First-principles data

1. B5N4P (space group I-4), (100) surface, 12.1 Å film: HSE theoretical band gap 1.52 eV
2. CuPdHf, film, in (110) orientation,, ≈7 Å thick, Cu → Mn substitution at the outermost Cu sites: PBEsol+DMFT theoretical band gap 0.00 eV
3. ordered In₀.₅Ga₀.₅Te (space group P3m1, No. 156): r2SCAN+D3(BJ) theoretical band gap 0.51 eV
4. HgInPSe (space group R3m), (11-20) surface, 10.5 Å film: GGA-PBEsol theoretical band gap 0.77 eV